Computed values

Calculations on intermetallic La6PtAg5 (Cmmm) with DFT-r2SCAN yield a crystal density of 8.02 g/cm^3, an energy relative to competing phases of 22 meV/atom, a cohesive energy of 4.05 eV per atom and an electronic density of states at the Fermi level N(EF) of 0.77 per eV per atom.

With r2SCAN+rVV10, we obtain for InSn2Ge4Te8 (P-1) a crystal density of 5.85 g/cm^3, an energy relative to competing phases of 111 meV/atom, a cohesive energy of 3.14 eV per atom and an electronic density of states at the Fermi level N(EF) of 0.31 per eV per atom.

Calculations on LiTlTe2 (lithium thallium telluride) (I-42d) with r2SCAN+rVV10 yield a crystal density of 5.76 g/cm^3, an energy relative to competing phases of 67 meV/atom and a cohesive energy of 2.76 eV per atom.

With r2SCAN+rVV10, we obtain for ordered In0.875Ga0.125P (F-43m) a crystal density of 4.70 g/cm^3, an energy relative to competing phases of 14 meV/atom and a cohesive energy of 3.48 eV per atom.

Calculations on Er3Ni7Be2 (R-3m) with DFT-r2SCAN yield a crystal density of 9.72 g/cm^3, an energy relative to competing phases of -7 meV/atom and an electronic density of states at the Fermi level N(EF) of 0.40 per eV per atom.

Calculations on intermetallic Ni4Pt (Imma) with DFT-r2SCAN yield a crystal density of 12.23 g/cm^3, an energy relative to competing phases of 73 meV/atom, a cohesive energy of 4.86 eV per atom and an electronic density of states at the Fermi level N(EF) of 1.13 per eV per atom.

Calculations on CdI2-type GeI2 (P-3m1) with rev-vdW-DF2 yield a crystal density of 5.06 g/cm^3 and an energy relative to competing phases of -135 meV/atom.

With DFT-r2SCAN, we obtain for AlAsO3 (R-3) a crystal density of 3.81 g/cm^3, an energy relative to competing phases of -2 meV/atom and a cohesive energy of 5.29 eV per atom.

With r2SCAN+rVV10, we obtain for intermetallic BaGaBi2 (I4/mmm) a crystal density of 7.93 g/cm^3, an energy relative to competing phases of 78 meV/atom, a cohesive energy of 3.15 eV per atom and an electronic density of states at the Fermi level N(EF) of 0.31 per eV per atom.

With r2SCAN+D4, we obtain for ordered Cd0.125Zn0.875PSeS2 (C2) a crystal density of 3.80 g/cm^3 and an energy relative to competing phases of 11 meV/atom.

Calculations on Zr3AsTe3 (P6_3/m) with r2SCAN+rVV10 yield a crystal density of 6.04 g/cm^3, an energy relative to competing phases of 16 meV/atom, a cohesive energy of 5.22 eV per atom and an electronic density of states at the Fermi level N(EF) of 0.52 per eV per atom.

Calculations on intermetallic ZrZnGa2 (P4/mmm) with DFT-r2SCAN yield a crystal density of 7.43 g/cm^3, an energy relative to competing phases of -12 meV/atom, a cohesive energy of 3.73 eV per atom and an electronic density of states at the Fermi level N(EF) of 0.22 per eV per atom.

With DFT-r2SCAN, we obtain for intermetallic Fe4Zn (I4/m) a crystal density of 7.90 g/cm^3, an energy relative to competing phases of 31 meV/atom, a cohesive energy of 4.00 eV per atom and an electronic density of states at the Fermi level N(EF) of 0.57 per eV per atom.

With DFT-r2SCAN, we obtain for Mg7Zn56SnO64 (Cm) a crystal density of 5.42 g/cm^3, an energy relative to competing phases of 22 meV/atom and a cohesive energy of 3.94 eV per atom.

With r2SCAN+rVV10, we obtain for Cs2HgGeTe4 (I-42m) a crystal density of 5.76 g/cm^3, an energy relative to competing phases of 1 meV/atom and a cohesive energy of 2.71 eV per atom.

With DFT-r2SCAN, we obtain for MgZrN2 (magnesium zirconium nitride) (P3m1) a crystal density of 4.70 g/cm^3, an energy relative to competing phases of 96 meV/atom and a cohesive energy of 5.76 eV per atom.